Calculated properties

HSE06-D3(BJ)//r2SCAN+rVV10 predicts that the reaction O-H* + Ru(chd)(CO)3 → O-Ru(CO)3(chd·H)* (Ru(chd)(CO)3 = tricarbonyl(1,3-cyclohexadiene)ruthenium) at a full inhibitor layer of acetic acid (bound by AcOH + OH* → C2H3O2* + H2O; 3.4 per nm²), less one molecule per cell, on a-SiO₂ with an OH site density of 4.1 sites/nm² (1.45 nm² of surface per supercell) (remark: not checked against measurements; an unconfirmed saddle; one patch of a glass that a learned potential made; the slab has a lower form) has a transition-state energy relative to the separated reactants of 0.91 eV, an activation barrier relative to the adsorbed state of 1.60 eV and an ETS(inhibited) − ETS(uninhibited), each at its best site of 1.04 eV.